Calculated properties

ordered Na₁.₅Li₀.₅ZnS₂ (No. 44), at 10 GPa; DFT-PBEsol; longest center-to-vertex distance in the Na coordination polyhedron: 3.305 Å; volume change: -17.18 %
NaCoCl₃ (No. 63); DFT-PBEsol; longest center-to-vertex distance in the Na coordination polyhedron: 3.073 Å